Relaxed structures from a DFT study of the reaction Cl* + H* → HCl(g) (recombinative desorption) at facing atoms of two dimer rows (Ge-Cl and Sn-H) on otherwise H-covered Ge(001)-2×1

They can include metastable forms and reference structures, such as a clean host or a free molecule. Learned potentials proposed many of the starting structures, and made any amorphous part.

A slab (ClGe111H47Sn), relaxed in r2SCAN+rVV10 with the first 64 atoms held:
160
Lattice="16.001 0 0 0 16.001 0 0 0 25" pbc="T T F"
H 2 0.829 6
H 6 0.829 6
H 10.001 0.829 6
H 14.001 0.829 6
H 2 3.171 6
H 6 3.171 6
H 10.001 3.171 6
H 14.001 3.171 6
H 2 4.829 6
H 6 4.829 6
H 10.001 4.829 6
H 14.001 4.829 6
H 2 7.171 6
H 6 7.171 6
H 10.001 7.171 6
H 14.001 7.171 6
H 2 8.83 6
H 6 8.83 6
H 10.001 8.83 6
H 14.001 8.83 6
H 2 11.172 6
H 6 11.172 6
H 10.001 11.172 6
H 14.001 11.172 6
H 2 12.83 6
H 6 12.83 6
H 10.001 12.83 6
H 14.001 12.83 6
H 2 15.172 6
H 6 15.172 6
H 10.001 15.172 6
H 14.001 15.172 6
Ge 2 2 7
Ge 6 2 7
Ge 10.001 2 7
Ge 14.001 2 7
Ge 2 6 7
Ge 6 6 7
Ge 10.001 6 7
Ge 14.001 6 7
Ge 2 10.001 7
Ge 6 10.001 7
Ge 10.001 10.001 7
Ge 14.001 10.001 7
Ge 2 14.001 7
Ge 6 14.001 7
Ge 10.001 14.001 7
Ge 14.001 14.001 7
Ge 0 2 8.414
Ge 4 2 8.414
Ge 8.001 2 8.414
Ge 12.001 2 8.414
Ge 0 6 8.414
Ge 4 6 8.414
Ge 8.001 6 8.414
Ge 12.001 6 8.414
Ge 0 10.001 8.414
Ge 4 10.001 8.414
Ge 8.001 10.001 8.414
Ge 12.001 10.001 8.414
Ge 0 14.001 8.414
Ge 4 14.001 8.414
Ge 8.001 14.001 8.414
Ge 12.001 14.001 8.414
Ge 4.032 0 9.822
Ge 7.97 0 9.821
Ge 12.03 0 9.822
Ge 15.966 0 9.819
Ge 4.025 4 9.823
Ge 7.971 3.999 9.819
Ge 12.031 3.999 9.82
Ge 15.972 4.001 9.823
Ge 4.031 8 9.825
Ge 7.967 8.001 9.825
Ge 12.036 8 9.823
Ge 15.976 8.001 9.829
Ge 4.025 12 9.823
Ge 7.971 12.002 9.819
Ge 12.031 12.001 9.82
Ge 15.972 12 9.823
Ge 1.996 0 11.141
Ge 10 0 11.15
Ge 10.001 3.999 11.148
Ge 10.002 8.001 11.148
Ge 10.001 12.002 11.148
Ge 1.997 4.01 11.161
Ge 2.007 8 11.165
Ge 1.997 11.991 11.161
Ge 6.003 0 11.318
Ge 13.998 0 11.319
Ge 6.001 3.99 11.308
Ge 13.999 3.996 11.314
Ge 5.997 8 11.326
Ge 14.004 8 11.325
Ge 6.001 12.01 11.308
Ge 14 12.005 11.314
Ge 1.996 1.997 12.506
Ge 9.999 2 12.513
Ge 2.007 6.007 12.541
Ge 10.007 6.001 12.512
Ge 2.007 9.993 12.541
Ge 10.007 10 12.512
Ge 1.996 14.004 12.506
Ge 9.999 14.001 12.513
Ge 6 1.997 12.781
Ge 13.999 1.999 12.78
Ge 6 5.983 12.769
Ge 14.003 5.99 12.777
Ge 6 10.018 12.769
Ge 14.003 10.011 12.777
Ge 6 14.004 12.781
Ge 13.998 14.002 12.78
Ge 0.115 1.998 14.068
Ge 3.878 1.978 14.062
Ge 8.118 2 14.073
Ge 11.882 2 14.072
Ge 3.909 5.934 14.083
Ge 0.106 5.999 14.082
Ge 8.11 5.97 14.059
Ge 11.89 5.993 14.073
Ge 0.106 10.002 14.082
Ge 8.11 10.032 14.06
Ge 11.891 10.008 14.073
Ge 3.909 10.066 14.083
Ge 0.115 14.003 14.068
Ge 3.878 14.023 14.062
Ge 8.118 14.001 14.073
Ge 11.882 14.001 14.072
Ge 0.748 0 15.332
Ge 3.242 0 15.332
Ge 8.752 0 15.333
Ge 11.248 0 15.333
Ge 0.751 3.992 15.334
Ge 3.247 3.953 15.332
Ge 8.756 3.993 15.344
Ge 11.25 3.998 15.338
Ge 8.769 8.001 15.264
Ge 11.275 8.001 15.33
Ge 0.751 12.009 15.334
Ge 3.247 12.047 15.332
Ge 8.756 12.009 15.344
Ge 11.25 12.004 15.338
Ge 0.613 8 15.392
Sn 3.278 8 15.552
H 0.21 -0.001 16.773
H 3.785 0.001 16.77
H 8.217 -0.001 16.775
H 11.784 0 16.775
H 0.219 3.982 16.777
H 3.785 3.96 16.772
H 8.211 4.002 16.78
H 11.788 3.999 16.779
H 11.753 8.001 16.791
H 15.921 8 16.765
H 0.219 12.017 16.777
H 3.786 12.042 16.772
H 8.21 11.999 16.78
H 11.788 12.004 16.779
H 3.878 8.001 17.161
Cl 7.984 8 17.312
